Simulation summary

Crystal	Symmetry	System	Functional	Remark	Result
ruthenium boride Ru7B3	P6_3mc	(10-10) facet, top layer Ru, then 2 Ru	r2SCAN	-	mean tensile surface stress (τ_11 + τ_22)/2 2.8 N/m
rhombohedral Bi2Se3	R-3m	(0001) surface, ending in Se over Bi, from the bulk band edges	HSE06	-	conduction band minimum below the vacuum level 5.1 eV
indium gallium sulfide InGaS3	Cmc2_1	-	r²SCAN+rVV10	-	exfoliation energy per unit area 16.3 meV/Å²; E_exfol/atom 38 meV atom⁻¹; monolayer ionization energy 7.12 eV; monolayer electron affinity 4.48 eV
Ba4GeSiS8	Pmc21	(110) surface, ending in 2 S (out of Ba2GeSiS4) over Ba2GeSiS2 (out of Ba2GeSiS4) and 3 S, from the bulk band edges	HSE06	-	conduction band minimum below the vacuum level 3.5 eV
yttrium oxide Y2O3	-	Va_Y-mediated Al_Y diffusion, bixbyite, triply negative	CCSD(T) embedded in RPA+	this method missed its lab check	migration energy for three-dimensional diffusion 2.28 eV
La6SnO12	P-1	(20-1) surface, ending in O over 3 O	r2SCAN	-	E_vac − E_F 5.3 eV
gallium aluminum antimonide GaAl3Sb4	P-43m	H_i, under the most favorable growth conditions for the defect	r²SCAN+rVV10 with HSE06 band edges	-	energy of defect formation with the Fermi level at the gap centre 1.94 eV
(101)-oriented YAsTe surface	Pnma	top layer YTe, then Te	r²SCAN+rVV10	-	mean tensile surface stress (τ_11 + τ_22)/2 0.7 N/m
hexagonal La2O3	P-3m1	Hf_La-Sr_La complex	HSE06	-	(+/0) charge transition level above the VBM 0.76 eV; donor ionization energy (+/0) 4.55 eV; acceptor ionization energy (0/-) 4.79 eV; (0/-) charge transition level below the CBM 0.51 eV; (-/2-) charge transition level above the VBM 4.98 eV; (-/2-) charge transition level below the CBM 0.33 eV
α-quartz SiO2	P3_221	C_Si-Na_i complex	r2SCAN	the host may rearrange around C_Si–Na_i(-1); the host may rearrange around C_Si–Na_i(-2); some electrons of C_Si–Na_i(-2) may be the host's own; C_Si–Na_i can rearrange into a lower defect	(-/2-) charge transition level above the VBM 6.24 eV
terbium cobalt boride TbCo3B2	P6/mmm	(11-20) facet, top layer half a layer of Co, then TbCoB2	r2SCAN	-	mean tensile surface stress (τ_11 + τ_22)/2 0.0 N/m
wurtzite ZnO	P6_3mc	Cu_Zn-S_O complex	HSE06	Cu_Zn–S_O can rearrange into a lower defect	M_tot (q = +2) 1 μB; M_tot (q = +1) 2 μB; M_tot (q = 0) 1 μB